[r²SCAN on r²SCAN+rVV10 geometries] sp²-bonded amorphous phase of BN, one NH3 molecule (remark: not checked against measurements; the glass is a bond-switching model; for the intact gas, which may also react with the glass; in some cells a lower path may be missing, or the barrier is only a lower bound for its path, or one of the path's saddles is unconfirmed, so the barrier may be too low, or counted from a lower form of the glass): median of ETS − E_min for diffusion over 5 cells (TS: highest point of the easiest path through the glass, min: lowest-energy site) = 4.44 eV
[r²SCAN on r²SCAN+rVV10 geometries] Al2SiO5 glass, one triplet O2 molecule (remark: not checked against measurements; a learned potential made the glass; the search can miss sites where the gas takes an electron or reacts; in some cells counted from a lower form of the glass): median of ETS − E_min for diffusion over 5 cells (TS: highest point of the easiest path through the glass, min: lowest-energy site) = 2.12 eV